Computed values

* GaAlAs2 (P-4m2) with Mg on 3.12% of the Al sites (3.4×10²⁰ cm⁻³), ordered alloy, periodic array of neutral dopants, at the undoped r2SCAN lattice, no spin-orbit coupling: r²SCAN (remark: not checked against measurements) Fermi energy below the valence band edge for jellium doping of the pure host to the same hole density 0.121 eV
* F-43m GaP containing 7.7×10²⁰ cm⁻³ of Mg_Ga defects (3.12% of Ga sites), periodically repeated neutral dopants, lattice constants fixed at the undoped r2SCAN values, no SOC: HSE06 on r²SCAN geometries (remark: not checked against measurements) Fermi energy below the valence band edge for jellium doping of the pure host to the same hole density 0.223 eV